We ran DFT-HSE06 on Be3AlN3 (P-31m) and found that its calculated VBM–CBM gap is 5.14 eV. When Ba3La2Si3O12 (Ia-3d) is calculated with DFT-r2SCAN, the net magnetization is 0.00 μB per atom.